Calculated properties

Within HSE06, a H–Si defect pair (H_i–Si_B) in h-BN (P63/mmc) (at the measured lattice, charge +1, spin 1/2, about Cs symmetry, nucleus: B with 3 N at 1.44 to 1.45 Å, 3.19 Å from the atom with the most spin, mean of 2 alike) (remark: this charge is never the stable one; in a test radical the isotropic part was over 25% off the all-electron value) is found to have an isotropic ¹¹B hyperfine coupling a of -1.91 MHz and an axial ¹¹B hyperfine coupling b (A∥ = a + 2b) of 1.04 MHz.